Calculated properties

Formula, Space group, Functional, Result
NiPt₃, R-3m, r2SCAN, unscreened intraband plasma energy 7.15 eV; unscreened plasma energy (minimum over polarisation directions) 4.45 eV; plasmonic quality factor −ε1/ε2 at 633 nm 0.75; solar absorptance at zero transmittance 24 %; fraction of daylight transmitted by a 10-nm-thick film 19 %; energy width ΔE of the hyperbolic window 0.00 eV
La₃Pt₇B₂, R-3m, r2SCAN, Re(ε) at 633 nm -2.1; Im(ε) at 633 nm 22
Ca₂Ta₂O₇, P2₁, r2SCAN, bulk modulus −V(∂P/∂V) 118 GPa
Sr₂LaWO₆, C2/m, r2SCAN+U, elastic constant C44 59.4 GPa; elastic constant C55 63.8 GPa; elastic constant C66 19.4 GPa; elastic constant C15 12.5 GPa; elastic constant C25 -17.1 GPa; elastic constant C35 -24.3 GPa
NaPd₂PtSi₂, Imm2, r2SCAN, electronic DOS at the Fermi energy 0.22 per eV per atom
Mg₆NiAg₂, P-62m, r2SCAN, volume-normalized absorption cross section of a small nanosphere in water (400–700 nm) 11 μm²/μm³; volume-normalized absorption cross section of a small nanosphere in water (700–1350 nm) 3.0 μm²/μm³
AmGe₂VO₇, C2, r2SCAN+U, V/N 12.9 A^3/atom
K2ZrBr2Cl4, C2/m, r2SCAN+rVV10, size of the Zr NMR quadrupolar coupling CQ 15.8 MHz; highest nuclear quadrupole resonance frequency of zirconium 4.70 MHz; electric field gradient Vzz at Br 10.6 ×10²¹ V/m²; η of the EFG at Br 0.14; size of the Br NMR quadrupolar coupling CQ 79.3 MHz; highest nuclear quadrupole resonance frequency of bromine 39.8 MHz
MgIr₅, R32, r2SCAN, reflectivity at 450 nm 64 %; reflectivity at 550 nm 64 %; reflectivity at 633 nm 63 %; reflectivity at 650 nm 64 %
Ti₃TaN₂, Cmcm, r2SCAN, average Bader volume per Ti atom 11.0 Å³; average Bader volume per Ta atom 20.3 Å³; average Bader volume per N atom 11.0 Å³
Pd₉AgSb₂, P4/mmm, r2SCAN, Pd 4d contribution to N(EF) in states per eV per Pd atom 0.48; Ag 4d contribution to N(EF) in states per eV per Ag atom 0.088; Sb 5s contribution to N(EF) in states per eV per Sb atom 0.063; Sb 5p contribution to N(EF) in states per eV per Sb atom 0.23
C15H11IO4, P-1, r2SCAN with spin–orbit coupling, valence-band spin splitting 0.00 meV; valence-band spin-splitting strength αv 0.00 eV Å; conduction-electron spin splitting 0.00 meV; k-linear conduction-band spin-splitting coefficient 0.00 eV Å
CeScCl₅, P2₁/m, r2SCAN+U shifted to the HSE06 gap, static index of refraction (electronic only) 2.56; high-frequency dielectric constant ε∞ 6.58; refractive index at 589 nm 1.42; long-wavelength Δn 1.026; birefringence Δn at 589 nm 1.752; direct absorption onset at α = 1 μm⁻¹ 1.02 eV
Mg₁₄MnCu, P-6m2, r2SCAN, Mn 3d contribution to N(EF) in states per eV per Mn atom 0.81; Cu 3d contribution to N(EF) in states per eV per Cu atom 0.055
CsDy2Cu3S5, Cmcm, r2SCAN, heat of formation -1.46 eV atom⁻¹
LaNiCuAl₂, P4/nmm, r2SCAN, reflectance trough wavelength 480 nm; dip reflectivity R_dip 48 %
KAlSn₂F₈, P-1, r2SCAN, nearest-neighbour bond length d(Al–F) 1.78 Å; nearest-neighbour bond length d(Sn–F) 2.13 Å; nearest-neighbour bond length d(K–F) 2.73 Å
Y₄C₂As, Cmcm, r2SCAN, 4d orbital population per Y atom (occupied states) 1.9; 2p orbital population per C atom (occupied states) 3.4; mean energy of the filled carbon 2p states measured from the Fermi level -1.64 eV; 4s orbital population per As atom (occupied states) 1.5; mean energy of the filled arsenic 4s states measured from the Fermi level -10.98 eV; 4p orbital population per As atom (occupied states) 4.0
FrNpSe2, P63/mmc, r2SCAN+rVV10, electric field gradient Vzz at Fr -35.4 ×10²¹ V/m²; η of the EFG at Fr 0.03; electric field gradient Vzz at Se -0.57 ×10²¹ V/m²; η of the EFG at Se 0.67
Ce₂US₅, Pnma, r2SCAN, magnetic moment 0.50 μB per atom
Hf4ZnC2As, P-6m2, r2SCAN, reflectance trough wavelength 660 nm; dip reflectivity R_dip 34 %
Rb2FeNpO6, Fm-3m, r2SCAN+U, energy above the convex hull 103 meV per atom; volumetric mass density 6.71 g/cm^3; DFT+SOC formation energy -2.317 eV atom⁻¹
Mg₄PdAg₂Au, R-3m, r2SCAN, elastic constant C11 146 GPa; elastic constant C12 60.0 GPa; elastic constant C13 46.9 GPa; elastic constant C33 156 GPa; elastic constant C44 31.0 GPa; elastic constant C14 -18.5 GPa
CaAuIn₃, P2₁/m, r2SCAN, Im ε_inter at ħω = 3 eV 13; Im ε_inter at ħω = 5 eV 3.2